[the study of a defect (r²SCAN, against HSE06's band edges)] diamond cubic Si (Fd-3m), interstitial H: defect's formation energy in mid-gap, under the growth that favours it = 2.07 eV
[hybrid DFT (HSE06)] Cd6SnO8 (Fm-3m, No. 225): volume = 13.7 Å³ per atom